Computed values

ordered Cs0.2Rb0.8I (space group No. 166); HSE06 hybrid DFT; lattice constant a 5.314 Å; lattice constant c 65.19 Å; density 3.466 g/cm³; mean distance to the nearest neighbour 3.746 Å; shortest distance between two atoms 3.732 Å
RhNbSb (space group No. 216), (110) slab, 8.7 Å thick film; DFT (PBEsol) (remark: doubtful: the gap is so narrow that the bands may be crossed or inverted); computed band gap 0.1 eV
BaRhO6I (space group P312), neutral H interstitial, 27-atom cell, from the pure elements; PET-OMat-S (machine-learned potential); formation energy -0.2 eV
CsNiBr3 (space group P63/mmc), (11-20) surface, 7.4 Å film; r2SCAN+rVV10 (remark: doubtful: it includes the strain energy of another functional's geometry); surface energy 0.2 J/m²
Ac2MgO4 (space group No. 139), neutral missing oxygen atom (next to 2 Mg), vs. pure elements, 35 atoms/cell; DFT (PBEsol); formation energy 6.0 eV
Sn3GeSi9C (space group No. 8); r2SCAN meta-GGA; computed band gap 0.0 eV
Ba3Sr3Ca (space group P63/m), (0001) surface, 6.9 Å film; vdW-DF-cx; density of states within about 0.2 eV of the Fermi level 1.277 states/eV per atom
Al4NP3 (space group No. 160); r2SCAN meta-GGA; elastic constant C13 55.82 GPa; elastic constant C33 228.0 GPa; elastic constant C44 46.76 GPa; Poisson's ratio (Hill average) 0.296; Vickers hardness (empirical estimate) 7.268 GPa; longitudinal speed of sound in a polycrystal 8.152 km/s